First-principles data

Calculations on the (100) face of GeSiC (I41md, No. 109) (10.0 Å film) with HSE06 yield a work function of 4.60 eV.
Calculations on the (101) face of Cu7Ag3 (P4/mmm, No. 123) (11.2 Å film) with r²SCAN yield a mean nearest-neighbour distance of 2.524 Å, a z_max − z_min of the slab's atomic positions of 10.38 Å and a smallest interatomic separation of 2.392 Å.
With MS-B86bl, we obtain for the (10-10) face of Mo3V2Nb4 (P-3m1, No. 164) (7.8 Å film) (remark: doubtful: it includes the strain energy of another functional's geometry) an E_surf of 2.82 J/m2.
Calculations on iodine substituting for sulfur (3-fold site) in CuLaS2 (P21/c, No. 14) (1 in 16) with OFR2 (remark: doubtful: it includes the strain energy of another functional's geometry) yield a substitutional energy of 1.81 eV.